Computed values

Calculations on the etch step *RuOF + *F → RuOF2(g) (the Ru is an adatom, and takes F from the terrace) on Ru(0001) + 1.0 F nm⁻² (terrace) (1.01 nm² cell) with RPBE//r2SCAN+rVV10 (remark: not checked against measurements; its electronic state is in doubt; the open-shell product is less sure) yield a reaction energy (to the separated products) of 3.21 eV.
With RPBE//rev-vdW-DF2, we obtain for the reaction HCOOH* → HCO* + OH* on Mo(110) precovered with 8.9 Cl per nm² (1.12 nm² cell) (remark: not checked against measurements; the layer rearranges into a higher form than its reference, and a lower one may exist) a reaction energy (each species adsorbed separately) of 0.75 eV.
With r2SCAN+rVV10, we obtain for the ligand transfer O* + BBr3 → O-BBr2* + Br*, which hands Br to a top Zn atom (originally bonded to 3 O) on clean w-ZnO(10-10) (1.34 nm² cell) (remark: not checked against measurements) a reaction energy (from the separated reactants to the product) of -3.40 eV.
With optB88-vdW//r2SCAN+rVV10, we obtain for the reaction O-H* + SiMe3Cl → O-SiMe3* + HCl (SiMe3Cl = chlorotrimethylsilane) on methyl-functionalized amorphous SiO2 (model of SiOCH) with 2.8 Si-CH3/nm² and 1.4 OH/nm² (1.45 nm² cell) (remark: not checked against measurements; one patch of a glass that a learned potential made; the slab may have a lower form) a reaction energy (from the separated reactants to the adsorbed products) of -0.83 eV, a reaction energy (from the separated reactants to the separated products) of -0.42 eV and a desorption energy of the gaseous product of 0.41 eV.
Calculations on the bond scission of adsorbed AlH3 that gives AlH2* and H* on tungsten (110) with optB88-vdW//rev-vdW-DF2 (remark: this method puts whole depositions too far uphill) yield a reaction energy (each species adsorbed separately) of -0.14 eV.
With RPBE//rev-vdW-DF2, we obtain for the bond scission of adsorbed Ir(CH2CHCH2)2 that gives Ir(CH2CHCH2)(CH2CCH2)* and H* on iridium (111) (remark: this method puts whole depositions too far uphill) a reaction energy (each species adsorbed separately) of -0.27 eV.
Calculations on the reaction CCHCHCCHC(C)O* → CCHCHCCHCO* + C* on Rh(211) with RPBE//rev-vdW-DF2 (remark: not checked against measurements) yield a reaction energy (each species adsorbed separately) of -0.58 eV.
With r2SCAN+rVV10//rev-vdW-DF2, we obtain for the reaction cyclo[CCHCHCHCHCH]* → cyclo[CCCHCHCHCH]* + H* on Al-terminated Al3Ti(110) (remark: not checked against measurements) a reaction energy (each species adsorbed separately) of 0.33 eV.
Calculations on the reaction HfCl4 → HfCl3* + Cl* at a full inhibitor layer of acetic acid (bound by AcOH + OH* → C2H3O2* + H2O; 5.7 per nm²) on wurtzite CoO(0001) with 5.7 bridging OH per nm² (a model of cobalt's native oxide) (1.40 nm² cell) with rev-vdW-DF2//r2SCAN+rVV10 (remark: not checked against measurements; in the adsorbed product the ligand only bridges to the surface; this method nearly closes the oxide's gap) yield a reaction energy (from the separated reactants to the adsorbed products) of 0.79 eV.
Calculations on the reaction MoF6* + SiH3* → MoF5* + SiH3F* on Si-terminated hexagonal MoSi2(10-11) with RPBE//rev-vdW-DF2 (remark: this method puts whole depositions too far uphill; the surface itself rearranges) yield a reaction energy (each species adsorbed separately) of -0.12 eV.